Simulation summary

With scalar-relativistic CCSD(T), we obtain for a pair of neutral V and Ag atoms in vacuum (lowest state found, referenced to the free atoms) (remark: not checked against measurements) a pair potential V(r) at r = 0.7 Å of 561.2 eV, a pair potential V(r) at r = 0.8 Å of 327.1 eV, a pair potential V(r) at r = 0.9 Å of 199.5 eV, a pair potential V(r) at r = 1 Å of 125.5 eV, a pair potential V(r) at r = 1.1 Å of 80.30 eV and a pair potential V(r) at r = 1.2 Å of 52.01 eV.